When CdI2-type HfSe2 (-1.5% isotropic strain within the (0001) plane) is calculated with optB88-vdW, the energy relative to the unstrained structure is 5.095 meV/atom and the direction-averaged in-plane stress σip (positive for tension) is -2.165 GPa. When SiGe (P3m1) (+0.75% shear strain between [1-100] and [0001]) is calculated with Tersoff (force field), the energy relative to the unstrained structure is 0.192 meV/atom and the τ_shear is 0.386 GPa. We ran SCC-DFTB (tight binding) on C (Fd-3m) (+2.4% biaxial strain in the (001) plane) and found that its energy relative to the unstrained structure is 24.77 meV/atom and its direction-averaged in-plane stress σip (positive for tension) is 28.12 GPa. When a two-dimensional (2D) nanosheet of GeSSe (ε_biax = +3% in plane) is calculated with SCAN, the energy relative to the unstrained structure is 19.81 meV/atom and the mean in-plane stress (σxx + σyy)/2 (negative in compression) is 2.910 N/m. When wurtzite CdS (P63mc) (-2.4% uniaxial strain parallel to [11-20]) is calculated with Stillinger-Weber (force field), the energy relative to the unstrained structure is 4.852 meV/atom and the σ_uniaxial (tensile > 0) is -2.629 GPa. We ran PET-OMat-S (machine-learned potential) on a two-dimensional (2D) nanosheet of MoSe2 (εyy = +2.4%, other strain components zero, y in-plane and ⊥ shortest lattice vector) and found that its energy relative to the unstrained structure is 5.215 meV/atom and its uniaxial stress (tension positive) is 2.187 N/m. When ordered InSe0.125S0.125Te0.75 (Cmm2) (+3% uniaxial strain parallel to [001]) is calculated with PET-MAD-S 1.6 (machine-learned potential), the energy relative to the unstrained structure is 2.337 meV/atom and the σ_uniaxial (tensile > 0) is 0.750 GPa. We ran PBE+D3(BJ) on BiYTe2 (P3m1) (+1.8% shear, axes [1-100] and [0001]) and found that its energy relative to the unstrained structure is 0.725 meV/atom and its τ_shear is 0.394 GPa. We ran PET-OMAD-S (machine-learned potential) on Y2NP (R-3m) (+0.8% uniaxial strain along [1-100]) and found that its energy relative to the unstrained structure is 0.500 meV/atom and its σ_uniaxial (tensile > 0) is 1.180 GPa. When AlGa2P3 (P3m1) (+1.2% isotropic strain within the (0001) plane) is calculated with DFT-PBEsol, the energy relative to the unstrained structure is 3.440 meV/atom and the direction-averaged in-plane stress σip (positive for tension) is 2.233 GPa. When InAg2N2I (I-4m2) (+0.5% isotropic strain within the (001) plane) is calculated with SevenNet-0 (machine-learned potential), the energy relative to the unstrained structure is 0.346 meV/atom and the direction-averaged in-plane stress σip (positive for tension) is 0.612 GPa. When ordered InP0.75As0.25 (R3m) (-2% isotropic strain within the (0001) plane) is calculated with GFN1-xTB (tight binding), the energy relative to the unstrained structure is 7.586 meV/atom and the direction-averaged in-plane stress σip (positive for tension) is -2.272 GPa. We ran SevenNet-l3i5 (machine-learned potential) on Cu5AgPt2 (Cmmm) (-1.5% isotropic strain within the (010) plane) and found that its energy relative to the unstrained structure is 3.478 meV/atom and its direction-averaged in-plane stress σip (positive for tension) is -2.820 GPa. When Pb2TeSeO6 (Pm) (-2% uniaxial strain parallel to [010]) is calculated with DFT-PBEsol, the energy relative to the unstrained structure is 1.577 meV/atom and the σ_uniaxial (tensile > 0) is -1.412 GPa. We ran MACE-MPA-0 (machine-learned potential) on orthorhombic K3SbS4 (+2% isotropic strain within the (001) plane) and found that its energy relative to the unstrained structure is 2.224 meV/atom and its direction-averaged in-plane stress σip (positive for tension) is 0.550 GPa. When Sn3Pb3STe5 (Pmmm) (+1.5% uniaxial strain parallel to [001]) is calculated with PET-OMAD-S (machine-learned potential), the energy relative to the unstrained structure is 0.739 meV/atom and the σ_uniaxial (tensile > 0) is 0.500 GPa.